DFT results

- Ti₃Nb₂Al₂ in R3̄m: OFR2 electronic density of states near the Fermi level (within about 0.4 eV) 1.053 states/eV per atom
- YNiO₃ (yttrium nickelate) in Pnma, (001) facet, 5.1 Å film: hybrid DFT (HSE06) (remark: doubtful: it includes the strain energy of another functional's geometry) E_surf 1.1 J/m2
- Pb₅Sn₂Se₇ in Immm, neutral selenium-site vacancy (site 3 of 4), 28-atom cell: r2SCANh theoretical maximum gap around the Fermi energy 0.328 eV, theoretical gap between the highest occupied and lowest unoccupied levels 0.328 eV
- Rb₂Mn₃O₄ in P1̄: MS1 (remark: not the ground state) maximum local spin moment 4.457 Bohr magnetons